At the optB88-vdW//rev-vdW-DF2 level, CH₃NH bound to the Si-terminated (210) face of TiSi (unit cell with b < c < a) (remark: the same calculation in rev-vdW-DF2 missed its lab check) shows a formation energy w.r.t. CH₄(g) + NH₃(g) + H₂(g) of 0.09 eV.
At the r2SCAN+rVV10//rev-vdW-DF2 level, CCO* on Ru(101̄5) (remark: the same calculation in rev-vdW-DF2 missed its lab check) shows a formation energy w.r.t. CH₄(g) + H₂O(g) + H₂(g) of 2.31 eV.
According to rev-vdW-DF2, atomic O adsorbed on Al-terminated Al3Ti(110) (remark: this method missed its lab check) has a formation energy relative to H₂O(g) and H₂(g) of -1.85 eV.
According to r2SCAN+rVV10//rev-vdW-DF2, PO on Al/Sc-terminated Al₃Sc(111) (remark: the same calculation in rev-vdW-DF2 missed its lab check) has a formation energy w.r.t. H₂O(g) + PH₃(g) + H₂(g) of -1.33 eV.